{"formula": "AsGa3InP3", "sg": "R3m, no. 160", "xc": "r2SCAN+SOC", "cell volume per atom [Å^3/atom]": 22.2}
{"formula": "InLa3O", "sg": "P4/mmm, no. 123", "xc": "SCAN+rVV10", "mean density of states in a window of roughly ±0.2 eV centred on EF [states/eV per atom]": 0.793}
{"formula": "Rb2PdSe2", "sg": "Immm", "xc": "HLE16", "average high-frequency dielectric constant": 5.466, "directionally averaged long-wavelength refractive index": 2.338}
{"formula": "Au8NiPt", "sg": "P4/m, no. 83", "xc": "rSCAN", "remark": "doubtful: the average over energy may be far from the value at the Fermi level itself, and can even change the other way", "mean density of states in a window of roughly ±0.4 eV centred on EF [states/eV per atom]": 0.565}
{"formula": "D03 Fe3Ga", "xc": "WC", "magnetic moment per atom [μB per atom]": 1.56}
{"formula": "HfTiAu2", "sg": "P4mm", "xc": "r2SCAN+SOC", "cell volume per atom [Å^3/atom]": 18.0}
{"formula": "Ge2PV6", "sg": "P-62m, no. 189", "xc": "vdW-DF-cx", "mean density of states in a window of roughly ±0.2 eV centred on EF [states/eV per atom]": 1.037}
{"formula": "KNaCu2Te2", "sg": "C2/m", "xc": "PET-OMAD-S+D3(BJ) (machine-learned potential)", "cell volume per atom [Å^3/atom]": 23.4}
{"formula": "HNaS", "sg": "I4/m, no. 87", "case": "+2.4% biaxial strain in the (001) plane", "xc": "evGW0@r2SCAN", "calculated lowest direct bandgap [eV]": 5.399}
{"formula": "AuCa2Pd", "sg": "Fm-3m, no. 225", "xc": "GGA-PBEsol", "remark": "without LO-TO splitting", "top zone-centre optical mode [1/cm]": 215}
{"formula": "K2AgI2Br", "sg": "Immm", "case": "on the lattice of K2NaI2Br", "xc": "TASK", "calculated lowest direct bandgap [eV]": 4.039}
{"formula": "ordered SrTe0.75S0.25", "sg": "Pm-3m, no. 221", "xc": "GGA-PBEsol", "cell volume per atom [Å^3/atom]": 34.0}